Calculated properties

## Fe2Co8Ni intermetallic (No. 12)
r²SCAN results
average Bader volume per Fe atom: 11.0 Å³
average Bader volume per Co atom: 11.0 Å³
average Bader volume per Ni atom: 10.9 Å³

## TiNiIrZn (I-4m2)
r²SCAN results
average Bader volume per Ti atom: 9.0 Å³
average Bader volume per Ni atom: 12.7 Å³
average Bader volume per Ir atom: 20.3 Å³
average Bader volume per Zn atom: 11.2 Å³

## barium zinc arsenide BaZn3As3 (No. 223)
r²SCAN results
average Bader volume per Ba atom: 30.2 Å³
average Bader volume per Zn atom: 16.0 Å³
average Bader volume per As atom: 29.6 Å³

## NbNi14Cu intermetallic (No. 123)
r²SCAN results
average Bader volume per Nb atom: 11.9 Å³
average Bader volume per Ni atom: 10.9 Å³
average Bader volume per Cu atom: 10.6 Å³

## Ni7AlSb2P2 (No. 139)
r²SCAN results
average Bader volume per Ni atom: 12.8 Å³
average Bader volume per Al atom: 5.3 Å³
average Bader volume per Sb atom: 21.7 Å³
average Bader volume per P atom: 17.4 Å³

## potassium copper neptunium sulfide K2Cu2NpS4 (No. 12)
r²SCAN results
average Bader volume per K atom: 21.0 Å³
average Bader volume per Cu atom: 13.1 Å³
average Bader volume per Np atom: 18.8 Å³
average Bader volume per S atom: 28.4 Å³

## AlSbO3 (No. 19)
r²SCAN+rVV10 results
average Bader volume per Al atom: 3.6 Å³
average Bader volume per Sb atom: 21.3 Å³
average Bader volume per O atom: 16.9 Å³

## La2PdGa7 intermetallic (No. 115)
r²SCAN results
average Bader volume per La atom: 22.9 Å³
average Bader volume per Pd atom: 21.6 Å³
average Bader volume per Ga atom: 18.8 Å³

## Pd12Cu5Au intermetallic (No. 12)
r²SCAN results
average Bader volume per Pd atom: 15.2 Å³
average Bader volume per Cu atom: 11.3 Å³
average Bader volume per Au atom: 16.9 Å³

## RhAu5Zn6 intermetallic (No. 71)
r²SCAN results
average Bader volume per Rh atom: 17.4 Å³
average Bader volume per Au atom: 19.6 Å³
average Bader volume per Zn atom: 11.1 Å³

## Rh2ZnGa intermetallic (No. 123)
r²SCAN results
average Bader volume per Rh atom: 16.2 Å³
average Bader volume per Zn atom: 10.6 Å³
average Bader volume per Ga atom: 10.5 Å³

## ZrTi2Au intermetallic (No. 131)
r²SCAN results
average Bader volume per Zr atom: 16.5 Å³
average Bader volume per Ti atom: 13.7 Å³
average Bader volume per Au atom: 28.6 Å³

## AcHIBr (No. 160)
r²SCAN+rVV10 results
average Bader volume per Ac atom: 24.1 Å³
average Bader volume per H atom: 10.0 Å³
average Bader volume per I atom: 47.0 Å³
average Bader volume per Br atom: 38.7 Å³

## FePd5Al2 intermetallic (No. 55)
r²SCAN results
average Bader volume per Fe atom: 10.5 Å³
average Bader volume per Pd atom: 18.0 Å³
average Bader volume per Al atom: 6.9 Å³

## PtIr2(NH3)10Cl10 (C2/m)
r²SCAN+rVV10 results
average Bader volume per Pt atom: 14.2 Å³
average Bader volume per Ir atom: 14.5 Å³
average Bader volume per N atom: 13.5 Å³
average Bader volume per H atom: 3.3 Å³
average Bader volume per Cl atom: 28.9 Å³

## RuAl6 (Cmcm)
r²SCAN results
average Bader volume per Ru atom: 37.9 Å³
average Bader volume per Al atom: 11.8 Å³

## Ca6MnO8 (Fm-3m)
r²SCAN+U results
average Bader volume per Ca atom: 11.8 Å³
average Bader volume per Mn atom: 7.1 Å³
average Bader volume per O atom: 15.9 Å³

## CaMgPtGa2 intermetallic (No. 44)
r²SCAN results
average Bader volume per Ca atom: 14.4 Å³
average Bader volume per Mg atom: 6.5 Å³
average Bader volume per Pt atom: 32.2 Å³
average Bader volume per Ga atom: 23.8 Å³

## LaScZn10 (Pmmm)
r²SCAN results
average Bader volume per La atom: 22.5 Å³
average Bader volume per Sc atom: 13.2 Å³
average Bader volume per Zn atom: 16.5 Å³

## zirconium zinc phosphide Zr2ZnP (No. 38)
r²SCAN results
average Bader volume per Zr atom: 15.7 Å³
average Bader volume per Zn atom: 17.5 Å³
average Bader volume per P atom: 21.5 Å³

## rubidium gold plutonium sulfide RbAuPuS3 (No. 63)
r²SCAN+rVV10 results
average Bader volume per Rb atom: 26.9 Å³
average Bader volume per Au atom: 22.6 Å³
average Bader volume per Pu atom: 18.5 Å³
average Bader volume per S atom: 28.2 Å³

## LaMg4Zn2 intermetallic (No. 136)
r²SCAN results
average Bader volume per La atom: 26.8 Å³
average Bader volume per Mg atom: 10.7 Å³
average Bader volume per Zn atom: 43.5 Å³

## Mn2BrF3 (No. 164)
r²SCAN+U+rVV10 results
average Bader volume per Mn atom: 11.0 Å³
average Bader volume per Br atom: 35.5 Å³
average Bader volume per F atom: 15.1 Å³

## Pr5Co2B6 (R-3m)
r²SCAN results
average Bader volume per Pr atom: 26.0 Å³
average Bader volume per Co atom: 16.0 Å³
average Bader volume per B atom: 8.7 Å³